DFT-PBEsol run on PdAu2In [P3m1], -2.25% uniaxial strain along [11-20] finished: volume per atom = 18 Å3/atom
TM run on Pd3Au [Cmmm] finished: volume per atom = 15 Å3/atom
DFT-PBEsol run on ordered In0.25Al0.75As0.5P0.5 [P3m1], [11-20] axis strained uniaxially by -1% finished: volume per atom = 23 Å3/atom
DFT (r2SCAN) run on YBi3Mo4N12 [C2] finished: volume per atom = 16 Å3/atom